Computed values

Within PBEsol, RuTa2ZrBa4O12 [R-3m, rhombohedral] (remark: doubtful: the cell and its end members may not have kept one structure) is found to have a mixing enthalpy with respect to R-3m Ba4ZrRu3O12 and R-3m Ba4ZrTa3O12 of -118.0 meV per atom.

Within r²SCAN+D3(BJ), a 2D sheet of CaOBr [C2/m, monoclinic] (2 ML) is found to have an ionization energy of 7.78 eV.